Calculated properties

Within HSE06 on r2SCAN geometries, Si2N2O (disilicon dinitride oxide) (Cmc21) (sinoite structure, axes c < b < a, shear on (100) along [001], other stresses relaxed) (remark: the same calculation in r2SCAN missed its lab check) is found to have a τ_ideal (est. at r2SCAN γ_peak) of 19.0 GPa. inward diffusion of B at the Al-terminated γ-TiAl(110) surface (indices of the four-atom cell, 1.5 B atoms/nm², from its most stable site up to 2.15 Å deep to that 2.15 to 5 Å deep) was studied in BEEF-vdW on rescaled rev-vdW-DF2 geometries (remark: not checked against measurements; a whole plane shifted sideways, so it may depend on the slab's size), where its E_a (overall, without ZPE) equals 2.21 eV. Within HSE06, Co on Mo's site beside a vacancy of Te in free-standing monolayer 2H-MoTe2 (remark: the spin is unsure; may be a broken-symmetry spin state; such sites, shapes and spins missed their lab check) is found to have an overall spin moment when the charge is +1 of 2 Bohr magnetons. C_i migration in V2N (divanadium nitride) (P-31m) (on the way C takes a site of N and pushes that atom out, at the highest saddle for diffusion in three dimensions, C next to 6 V) was studied in r2SCAN (remark: rough, from a coarse k-mesh), where its trace of the relaxation volume tensor equals 5.9 Å^3. bromine loss from adsorbed MoO2Br (MoO2Br* → MoO2* + Br*) on the Mo/Si-terminated (110) slab of tetragonal MoSi2 was studied in rev-vdW-DF2 (remark: this method puts whole depositions too far uphill), where its energy change of the surface reaction, each species adsorbed on its own equals 0.09 eV. Within ωB97M-V//ωB97X-D3(BJ), the gas-phase protolysis SiH(N(CH3)2)3 + HCl → SiCl(N(CH3)2)3 + H2 is found to have a κ_Eck at 100 °C for the highest-lying TS of 1.2, a κ_Eck at 200 °C for the highest-lying TS of 1.1, a κ_Eck at 300 °C for the highest-lying TS of 1.1 and a κ_Eck at 400 °C for the highest-lying TS of 1. Within r2SCAN, polar o-phase (Pca21) HfO2 containing uncompensated O vacancies at a site concentration of 3.12% ((001) thin film, ε_biaxial = -2%, Hf32O62 supercell, coherent switching by interchange of the polar and spacer layers) (remark: not checked against measurements) is found to have a ΔE_sw (switching barrier) of 82.0 meV per formula unit, a total energy change on polarization reversal with the dopant configuration frozen of 11.2 meV per formula unit and a half the switched polarization along c of 58.9 μC/cm². Within transition-state theory with Eckart tunneling on CCSD(T)//ωB97X-D3(BJ), the protonolysis reaction W(OH)2F4(g) + H2O(g) → W(OH)3F3(g) + HF(g) (remark: the same calculation in ωB97M-V missed its lab check on rates; its basis overbinds saddles with such heavy atoms, so the barrier is probably too low) is found to have a log10(k_∞/cm³ molecule⁻¹ s⁻¹) at 100 °C of -22.1, a log10(k_∞/cm³ molecule⁻¹ s⁻¹) at 200 °C of -20.6, a log10(k_∞/cm³ molecule⁻¹ s⁻¹) at 300 °C of -19.6 and a log10(k_∞/cm³ molecule⁻¹ s⁻¹) at 400 °C of -19.0. Within LAK on r2SCAN geometries, an O atom (bonded to 1 Ga and 2 Zn; 3.50 Å from the defect) at an O vacancy holding one H (charge -1; as H on metal; the missing O was bonded to 1 In, 1 Ga and 1 Zn; nearest metals Ga at 1.8 Å, Zn at 2.1 Å, In at 2.6 Å, Zn at 3.0 Å and Ga at 3.2 Å) in amorphous In-Ga-Zn-O (In:Ga:Zn = 1:2:1) (remark: such values missed their lab check; a learned potential made the glass; it may ionize in a larger cell; metals trap two of the electrons, and in HSE06 such forms are almost never as stable as charge +1) is found to have a ¹⁷O quadrupolar coupling constant C_Q of 4.70 MHz. Within TASK, Ga vacancy near the pseudomorphic Al0.25Ga0.75N/GaN(0001) interface (d = 6.2 Å from interface 1 into GaN, (0001) Ga-face of GaN abutting Al0.25Ga0.75N, NN: 4 N) (remark: one site in one model; shallow levels aren't counted; the defect moves or rebonds away from this site; a broken-symmetry spin state) is found to have an energetically favoured charge state with E_F at the top of the GaN valence band of 3 e and a stable charge q at the GaN conduction-band edge Fermi level position of -3 e. A C atom (in a molecule with no bond to the surface; bonded to 3 H and C; one of 3 alike) of intact adsorbed Sb(OEt)3 on (101) surface of α-cristobalite SiO2 with a single-silanol density of 4.9 nm⁻² (adsorbed at a surface density of 0.61 × 10¹⁴ per cm²) was studied in r2SCAN ΔSCF on r2SCAN+rVV10 geometries (remark: not checked against measurements; less sure, as electrons probably drifted into a level that the hole pulls down), where its core-level C 1s binding-energy shift (relative to C bonded to 3 H and C in gaseous Sb(OEt)3) equals 0.02 eV and its final-state (screening) part of the C 1s shift (relative to C bonded to 3 H and C in gaseous Sb(OEt)3) equals -0.54 eV. antipolar orthorhombic (Pbca) Hf0.5Zr0.5O2 with Ba on 6.25% of the cation sites and compensating vacancies on 3.12% of the O sites (clamped to the polar phase's (001) plane at +2% biaxial strain, in its own lowest orientation, one quasi-random Hf15Zr15Ba2O62 cell) was studied in r2SCAN+rVV10 (remark: not checked against measurements), where its energy relative to the polar orthorhombic Pca2_1 film equals -40.9 meV per formula unit. A Zn atom (neighbours O at 1.93, 1.95 and 2.03 Å; H at 1.64 Å; nearest metal Zn at 2.58 Å; 1.64 Å from the defect) at interstitial H (charge -1; as H on metal; nearest metals Zn at 1.6 Å, Zn at 1.7 Å, Zn at 3.1 Å, Zn at 3.5 Å and Ga at 3.5 Å) in amorphous ternary oxide containing gallium and zinc in a mole ratio of 1 to 5 was studied in HSE06 ΔSCF on r2SCAN geometries (remark: not checked against measurements; a learned potential made the glass; usually not the lowest form at this charge; includes a lasting rearrangement of the glass; without the cell's charged background, about 0.2 eV higher per unit of positive charge), where its Zn 2p binding energy relative to the average for zinc in the defect-free film equals -0.01 eV. Within HSE06, Hf on Al's site next to Hf on Al's site in θ-Al2O3 (C2/m) (charge +1, spin 1/2, on the Al site with 6 O at a mean 1.93 Å and the Al site with 6 O at a mean 1.93 Å, about Cs symmetry, nucleus: Al with 4 O at 1.74 to 1.78 Å, 3.25 Å from the atom with the most spin, mean of 2 alike) (remark: the isotropic part lacks core polarization) is found to have an isotropic component of the aluminum-27 hyperfine interaction of 9.29 MHz and a ²⁷Al anisotropic hyperfine constant b (A∥ = a + 2b) of 0.50 MHz. The band of the rock of CH3 bonded to Si (the highest in wavenumber of 3 such; 3 modes per cell) at the reacting site after the step SiMe3(NMe2) → SiMe3* + NMe2* on Mo(110), with half a layer of O in threefold hollows (2×1) (1.1 nm² cell) was studied in PBEsol (remark: not checked against measurements; the product may have lower forms), where its infrared intensity per cell for polarization perpendicular to the surface equals 62 km/mol. A Hf-on-Si substitution paired with a N vacancy (HfSi–VN) in beta-silicon nitride (3-coordinate N site, mean N–Si bond length 1.74 Å, spin-only moments 0 μB (charge -1) and 1 μB (charge -2), charge -1 in a higher-lying local minimum) was studied in r2SCAN (remark: such energies were too low in their lab check), where its photon energy of vertical emission on electron capture at charge -1, if radiative equals 0.43 eV, its vertical photoionization energy for electron emission from charge state -2 equals 1.74 eV, its vertical emission energy for recombination of a valence band hole with the defect in charge state -2 equals 3.25 eV and its E_opt (vertical), hole photoionization to the valence band from charge -1 equals 4.55 eV. A Zn atom (bonded to 4 O; 3.46 Å from the defect) at interstitial H (charge -1; as H on metal; nearest metals Ga at 1.6 Å, Zn at 2.1 Å, Zn at 2.8 Å, Ga at 2.9 Å and Zn at 3.5 Å) in amorphous ternary oxide containing gallium and zinc in a mole ratio of 2 to 1 was studied in r2SCAN (remark: such values missed their lab check; a learned potential made the glass; usually not the lowest form at this charge; includes a lasting rearrangement of the glass), where its C_Q (e²qQ/h) of ⁶⁷Zn equals -24.3 MHz and its EFG tensor asymmetry equals 0.80. Within r2SCAN on HSE06 geometries, a Zn-on-Ga substitution paired with an interstitial H atom (Zn_Ga–H_i) in beta-gallium oxide (charge +1, spin 1/2, on the Ga site with 4 O at a mean 1.84 Å, about C1 symmetry, nucleus: Ga with 4 O at 1.81 to 1.86 Å, 3.3 Å from the atom with the most spin) is found to have a ⁶⁹Ga quadrupole coupling constant of -24.4 MHz and a spin density integrated over the atom's Voronoi cell of -0.002 electrons. Within r2SCAN, heavily doped GaAs (F-43m) with 3.12% substitution of As by Cl ([Cl] = 6.9×10²⁰ cm⁻³) (periodic neutral dopants on C_2v sites, pristine r2SCAN cell, no SOC) (remark: not checked against measurements) is found to have a doping-induced shift of the lowest sublevel of the split valence band edge of -0.117 eV, a spectral weight of the lowest sublevel of the split valence band edge of 58 %, a shift of the second-lowest VBM sublevel (doped − undoped) of 0.043 eV and a spectral weight of the second-lowest sublevel of the split valence band edge of 29 %. Within r2SCAN+rVV10, polar orthorhombic (Pca21) ZrO2 with Al on 12.5% of the cation sites and compensating vacancies on 3.12% of the O sites, with the dopants clustered on neighbouring sites (stress-free, Zr28Al4O62 cell) (remark: not checked against measurements) is found to have a one third of the trace of the optical dielectric tensor of 4.82. Within r2SCAN+rVV10, ZrN(100) + 7.2 H/nm² (adsorbed on the bare surface) (0.84 nm² surface cell) (remark: a rebuilt layer, which a real surface needn't reach) is found to have a N_broken (back bonds, per cell) of 1. potassium-doped tetragonal HfO2 (space group P42/nmc) with K on 6.25% of its cation sites and compensating vacancies on 4.69% of its O sites (fully relaxed, single Hf30K2O61 SQS) was studied in PBEsol (remark: not checked against measurements; the tetragonal cell is distorted, and is tetragonal only on average; the cell is held, and may deform if free), where its one third of the trace of the optical dielectric tensor equals 4.95. Within HISS, a S vacancy (VS) in 2H-tungsten disulfide (total spin moment of 0 μB in the 0 charge state and 1 μB in the -1 charge state) (remark: from an extrapolated curve; such barriers missed their lab check, and real ones can be far lower) is found to have a height of the crossing point above the initial-state minimum in the configuration coordinate diagram, electron capture at q = 0 of 0.59 eV. C on Si's site next to a vacancy of Si in 4H-SiC (P63mc) (4H polytype, charge -2, Cs symmetry, local vibrational mode: the 3rd highest of 4 found about its light atoms, mainly a stretch of C-C, in a phonon gap) was studied in RPBE at r2SCAN's lattice (remark: its lab check passed, but had no case like this; the ground state's spin is unsure; further local modes may be missing), where its harmonic vibrational frequency equals 690 cm^-1. The etch step *HfBr3 + HBr(g) → *HfBr3-Br + H (on 1 O), where Br is shared with Hf and Hf (HBr splitting its H-Br bond; once the site has reacted with 3 HBr) on bare a-HfO2 slab (1.19 nm² surface cell) was studied in r2SCAN+rVV10 (remark: one patch of a glass that a learned potential made; the saddle covers only a later part of the step; the saddle may be that of another motion), where its net Bader charge on the reacting O atom at the saddle point equals -1.25 e, its net Bader charge on the reacting Hf atom at the saddle point equals 2.46 e, its net Bader charge on the reacting Br atom at the saddle point equals -0.66 e and its net Bader charge on the reacting H atom at the saddle point equals 0.62 e. Within r2SCAN, a C-on-O substitution paired with an Y-on-Zr substitution (CO–YZr) in HfZrO4 (HZO) (Pc) (+1 charge state, polar o-phase, Hf and Zr ordered on alternate (001) planes, O site with O–Zr = 2.04–2.16 Å (×2) and O–Hf = 2.13 Å (×1)) (remark: such values missed their lab check) is found to have an initial-state O 1s BE shift vs. pristine bulk (one atom, 3.0 Å from defect center) of 0.45 eV, an initial-state O 1s core-level shift (CLS, binding-energy scale) from the perfect lattice for one atom in the shell 3.2 Å from the defect center, ranked 3rd of the shell's 3 site classes by decreasing value of -0.23 eV, an initial-state O 1s core-level shift (ΔBE) from pristine bulk for one atom in the shell 3.2 Å from the defect center, ranked 2nd of the shell's 3 site classes by decreasing value of -0.14 eV, an O 1s binding energy shift from the defect-free crystal in the initial-state approximation, for one atom 3.2 Å from the defect centre (highest value of 3 site types at this distance) of 0.59 eV, an initial-state O 1s BE shift vs. pristine bulk (one atom, 3.3 Å from defect center) of 0.38 eV and an initial-state O 1s BE shift vs. pristine bulk (one atom, 3.8 Å from defect center) of -0.08 eV. Within HSE06 on r2SCAN+rVV10 geometries, Mg-Mo codoped zincblende GaN with 25% and 8.33% of the cations replaced, respectively (fully relaxed, single Ga32Mg12Mo4N48 SQS) (remark: this method missed its lab check) is found to have a calculated bandgap energy (counting any defect levels) of 1.66 eV. Within PBE0-D3(BJ)/SMD//B3LYP-D4 with no outer waters and a literature proton hydration energy, the aqueous equilibrium [Mn(SO4)(H2O)5] ⇌ [Mn(SO4)(OH)(H2O)4]⁻ + H⁺ (ligand, in any protonation state: sulfate) (remark: the same calculation in ωB97M-V/SMD missed its lab check; the method's mean absolute error on like measurements is 4.1 log units) is found to have a dissociation constant (pKa, 25 °C) of 14.7. Within RPBE on rescaled r2SCAN geometries, a freestanding (101) thin film (t = 0.83 nm) of Al3Zr (zirconium trialuminide) (I4/mmm) (D0_23, 17 layers, both faces aluminum-terminated, cutting plane 0.49 Å above the next aluminum layer, 300 K, conduction along [010]) (remark: not checked against measurements) is found to have a ballistic conductance per unit width of 4.05 G₀/nm, a G_ballistic/A of 0.375 ×10¹⁵ S/m², a ballistic conductance per unit area normalised by its bulk value of 0.878 and a conductivity relative to bulk at the same constant relaxation time of 0.409. Within r2SCAN+rVV10, hexafluoroacetylacetone (enol) adsorbed on fluorinated monoclinic ZrO2(-111), with 18.0 F per nm² (molecular adsorption, coverage 0.75 nm⁻²) (remark: the surface is metastable, as it has a lower form; a bond of the surface opens) is found to have a Q_Bader(adsorbate), net of 0.06 e and a vacuum-level change caused by the adsorbate of -0.91 eV. Within transition-state theory with Eckart tunneling on ωB97M-V//ωB97X-D3(BJ), the protonolysis reaction Ta(OH)2F3(g) + H2O(g) → Ta(OH)3F2(g) + HF(g) (remark: this method missed its lab check on rates) is found to have a log10(k_∞/cm³ molecule⁻¹ s⁻¹) at 100 °C of -15.7, a log10(k_∞/cm³ molecule⁻¹ s⁻¹) at 200 °C of -14.9, a log10(k_∞/cm³ molecule⁻¹ s⁻¹) at 300 °C of -14.5 and a log10(k_∞/cm³ molecule⁻¹ s⁻¹) at 400 °C of -14.1. Within ωB97M-V//ωB97X-D3(BJ), the gas-phase ligand-exchange reaction Al(CH3)2Cl + SiH2I2 → Al(CH3)2I + SiH2ClI (remark: not checked against measurements) is found to have an enthalpy of activation at 298 K (singlet pathway, from separated reactants) of 42.6 kJ/mol.